Calculated properties

| Compound | Space group | Case | Functional | Remark | Result |
|---|---|---|---|---|---|
| monoclinic (P21/c) HfO2 with La on 6.25% of the cation sites and compensating vacancies on 1.56% of the O sites | - | clamped to the polar phase's (001) plane at +2% biaxial strain, in its own lowest orientation, one quasi-random Hf30La2O63 cell | r2SCAN+rVV10 | - | calculated density 9.828 g cm⁻³; effective polar phonon wavenumber 322 cm-1 |
| solid Nb(C5Me5)(C7H7) (C7H7 has SMILES C1=CC=C[CH-]C=C1) | - | molecular crystal, space group Pnma, 4 formula units per primitive cell, hypothetical packing copied from the Ta analogue, an ordered model of a disordered crystal | rev-vdW-DF2 | - | crystal density 1.499 g cm⁻³; lattice constant along the shortest cell axis 10.372 Å; middle lattice constant 11.300 Å; longest lattice parameter 12.069 Å |
| monoclinic ZrO2, space group P21/c, doped with calcium (6.25% of cation sites) and containing 3.12% compensating oxygen vacancies | - | fully relaxed, single Zr30Ca2O62 SQS | r2SCAN+rVV10 | - | calculated density 5.580 g cm⁻³; effective polar phonon wavenumber 343 cm-1 |
| polar orthorhombic ZrO2 (space group Pca2_1) with 12.5% of the cations replaced by V and 6.25% of the anions replaced by N | - | fully relaxed, single Zr28V4O60N4 SQS | r2SCAN+rVV10 | the polar phase is strongly distorted; a more distorted form of the stress-free polar phase is lower | calculated density 5.772 g cm⁻³; effective polar phonon wavenumber 288 cm-1 |
| noncentrosymmetric orthorhombic Pca2₁ polymorph of Hf0.5Zr0.5O2 | - | (011)-oriented film at +3% biaxial strain, single Hf16Zr16O64 special quasirandom structure | r2SCAN+rVV10 | - | calculated density 7.969 g cm⁻³; effective polar phonon wavenumber 274 cm-1 |
| organosilicate glass (SiCOH) with CH2 as a quarter of its bridges | - | - | r2SCAN+rVV10 | the glass is a bond-switching model | ρ_m 1.85 g cm⁻³ |
| HfO2, tetragonal, S.G. P42/nmc, cation sites 6.25% Gd and 6.25% Ta | - | fully relaxed, single Hf28Gd2Ta2O64 SQS | r2SCAN+rVV10 | the tetragonal cell is distorted, and is tetragonal only on average | calculated density 10.387 g cm⁻³; effective polar phonon wavenumber 204 cm-1 |
| tin-doped tetragonal-phase ZrO2 (P42/nmc), doping level 6.25% of cation sites | - | fully relaxed, single Zr30Sn2O64 SQS | r2SCAN+rVV10 | - | calculated density 6.157 g cm⁻³; effective polar phonon wavenumber 198 cm-1 |
| polar Pca2₁ HfO2 with cation-site fractions of 6.25% In and 6.25% Nb | - | fully relaxed, single Hf28In2Nb2O64 SQS | r2SCAN+rVV10 | - | calculated density 10.093 g cm⁻³; effective polar phonon wavenumber 307 cm-1 |
| AlN (wurtzite), Mg content 6.25% and Mo content 2.08% of cation sites | - | fully relaxed, single Al44Mg3MoN48 SQS | r2SCAN+rVV10 | - | calculated density 3.320 g cm⁻³; effective polar optical phonon frequency in the plane normal to c 654 cm-1; effective frequency of polar phonons polarised along c 585 cm-1 |
| HfN | #225 | vacancies created by randomly removing N atoms, c = 12.0/100 per lattice site, or 24% relative to N sites only | PBEsol | - | theoretical density 13.9 g cm⁻³; volume change relative to the perfect crystal with the same number of lattice sites (uncertainty at least 0.5 percentage points) -0.3 % |
| Hf0.5Zr0.5O2 in the monoclinic P21/c phase, Sc substituting on 6.25% of cation sites and F on 3.12% of anion sites | - | fully relaxed, single Hf15Zr15Sc2O62F2 SQS | r2SCAN+rVV10 | - | calculated density 7.736 g cm⁻³; effective polar phonon wavenumber 349 cm-1 |
| w-AlN:(Si,C) with Si substituting 2.08% of cations and C substituting 2.08% of anions | - | fully relaxed, single Al47SiCN47 SQS | r2SCAN+rVV10 | - | calculated density 3.279 g cm⁻³; effective polar optical phonon frequency in the plane normal to c 681 cm-1; effective frequency of polar phonons polarised along c 623 cm-1 |
| Al0.75Sc0.25N (wurtzite), Zn content 4.17% and Hf content 4.17% of cation sites | - | fully relaxed, single Al32Sc12Hf2Zn2N48 SQS | r2SCAN+rVV10 | - | calculated density 3.871 g cm⁻³; effective polar optical phonon frequency in the plane normal to c 609 cm-1; effective frequency of polar phonons polarised along c 499 cm-1 |
| NiSi | #62 | random distribution of Pt on the Ni sublattice, c = 12.0/100 per lattice site, or 24% relative to Ni sites only | PBEsol | - | theoretical density 7.88 g cm⁻³; volume change relative to the perfect crystal with the same number of lattice sites (uncertainty at least 0.5 percentage points) 6.4 % |
| Ga-doped tetragonal (P42/nmc) ZrO2 with Ga on 6.25% of cation sites and compensating vacancies on 1.56% of O sites | - | 0% biaxial strain relative to the polar phase's (111) plane, lowest-energy orientation for this phase, one Zr30Ga2O63 SQS cell | r2SCAN+rVV10 | - | calculated density 6.016 g cm⁻³; effective polar phonon wavenumber 221 cm-1 |